Calculated properties

compound, symmetry, method, plasma frequency ωp [eV], rms band velocity at the Fermi level [×10⁵ m/s], product of electrical resistivity ρ and carrier mean free path λ [×10⁻¹⁶ Ω m²], minimum plasma frequency [eV], maximum plasma frequency [eV], ρλ along the most favorable axis [×10⁻¹⁶ Ω m²]
RuNi2Hf3, "P4/mmm, no. 123", r2SCAN, 4.60, 4.57, 11.1, 4.00, 4.87, 9.95